At the LDA on r2SCAN+rVV10 geometries level, a T-phase (P42/nmc) HfO2 (101) film with 5 layers of metal ions and vacuum on both sides (reference cell for hkl: 3.6 × 3.6 × 5.2 Å, adsorbate loading per face: 2 H2O per 45 Å²) (remark: not checked against measurements; it may have no barrier to the lower form; only metastable) shows an excess energy over the bulk monoclinic (P21/c) polymorph and free H2O molecules at 0 K of 150.6 meV per cation.
At the r2SCAN+rVV10 level, a free-standing (111) slab of monoclinic (P21/c) Hf0.5Zr0.5O2 with 3 cation layers (alternating Hf and Zr planes, 4 H2O adsorbed per 49 Å² cell on each surface) (remark: not checked against measurements) shows an excess energy over the bulk monoclinic (P21/c) polymorph and free H2O molecules at 0 K of -86.3 meV per cation.
According to r2SCAN on r2SCAN+rVV10 geometries, a free-standing (010) film of 6 cation layers cut from monoclinic (P21/c) ZrO2 (with 2 H2O taken up on each face per 27 Å² cell) (remark: not checked against measurements) has an excess energy over the bulk monoclinic (P21/c) polymorph and free H2O molecules at 0 K of -49.9 meV per cation.